GGA-PBE run on HfTi2N3 (space group Immm), (001) surface, 18.3 Å film (remark: doubtful: it includes the strain energy of another functional's geometry) finished: surface energy = 2.69 J/m²
rigid-ion Morse (force field) run on ferroelectric orthorhombic zirconium(IV) oxide(100) surface, film thickness 5.3 Å finished: surface energy = 2.42 J/m² [experimental value: ZrO2 (amorphous): mean surface energy 0.5 J/m² (surface in air, drop solution calorimetry)]
SevenNet-l3i5 (machine-learned potential) run on magnesium metasilicate(100) surface (space group C2/m), film thickness 15.5 Å finished: surface energy = 0.93 J/m²
MACE-MPA-0 (machine-learned potential) run on NiCu₄(101̄1) surface (space group R3̄m), film thickness 6.5 Å finished: surface energy = 1.64 J/m²
r2SCAN+D3(BJ) run on indium monoantimonide(010) surface (space group Pmmn), film thickness 6.1 Å (remark: doubtful: it includes the strain energy of another functional's geometry) finished: surface energy = 0.48 J/m²
GGA-PBEsol run on B2 nickel monoaluminide(110) surface (space group Pm3̄m), film thickness 6.1 Å finished: surface energy = 1.82 J/m²
LAK run on KH (space group Fm-3m), (110) surface, 15.9 Å film (remark: doubtful: it includes the strain energy of another functional's geometry) finished: surface energy = 0.38 J/m²
RPBE+D3 run on Li₄Mg₂AuGa(112̄0) surface (space group R3m), film thickness 4.6 Å (remark: doubtful: it includes the strain energy of another functional's geometry) finished: surface energy = 1.05 J/m²
PBE+D3(BJ) run on CdIn4As4S (space group R3m), (11-20) surface, 4.3 Å film (remark: doubtful: it includes the strain energy of another functional's geometry) finished: surface energy = 0.52 J/m²
DFT-LDA run on SiTiN2 (space group R-3m), (11-20) surface, 8.3 Å film (remark: doubtful: it includes the strain energy of another functional's geometry) finished: surface energy = 2.79 J/m²
GGA-PBEsol run on Pb₃S₂Se(001) surface (space group Immm), film thickness 12.7 Å finished: surface energy = 0.42 J/m²
LDA (VWN) run on GaAl(100) surface (space group Aem2), film thickness 13.7 Å (remark: doubtful: it includes the strain energy of another functional's geometry) finished: surface energy = 0.87 J/m²
MACE-MPA-0 (machine-learned potential) run on Ga₅P₃As₂(112̄0) surface (space group R3m), film thickness 3.9 Å finished: surface energy = 0.60 J/m²
optB88-vdW run on rock salt zirconium(III) nitride(110) surface, film thickness 11.2 Å (remark: doubtful: it includes the strain energy of another functional's geometry) finished: surface energy = 2.90 J/m²
GGA-PBE run on Nb₂CN(112̄0) surface (space group P3m1), film thickness 8.1 Å (remark: doubtful: it includes the strain energy of another functional's geometry) finished: surface energy = 1.47 J/m²
PET-OMAD-S+D3(BJ) (machine-learned potential) run on WZ indium monoarsenide(112̄0) surface, film thickness 4.4 Å finished: surface energy = 0.67 J/m² [experimental value: InAs (F-43m): surface energy 0.43 J/m² (single crystal, (110) face, indentation)]
MACE-MPA-0 (machine-learned potential) run on Zn2SO (space group P4/mmm), (110) surface, 9.5 Å film finished: surface energy = -0.21 J/m²
SevenNet-l3i5 (machine-learned potential) run on Cu₃Ni(111) surface (space group Pm3̄m), film thickness 8.2 Å finished: surface energy = 1.38 J/m²
MS2 run on NbMo₂(101̄0) surface (space group P3̄m1), film thickness 13.1 Å (remark: doubtful: it includes the strain energy of another functional's geometry) finished: surface energy = 2.78 J/m²
SCAN run on GaTaC₂(112̄0) surface (space group R3m), film thickness 8.6 Å (remark: doubtful: it includes the strain energy of another functional's geometry) finished: surface energy = 2.12 J/m²
MACE-MPA-0 (machine-learned potential) run on AgAuIn₂O₄(112̄0) surface (space group P6̄m2), film thickness 8.2 Å finished: surface energy = 0.77 J/m²
GGA-PBE run on Ni₂GaBi(100) surface (space group Pmn2₁), film thickness 4.0 Å finished: surface energy = 0.99 J/m²
GGA-PBE run on MnP-type rhodium monogermanide(001) surface, film thickness 16.1 Å (remark: doubtful: it includes the strain energy of another functional's geometry) finished: surface energy = 1.52 J/m²
SevenNet-0 (machine-learned potential) run on HfTiN(100) surface (space group Cmmm), film thickness 13.9 Å finished: surface energy = 1.73 J/m²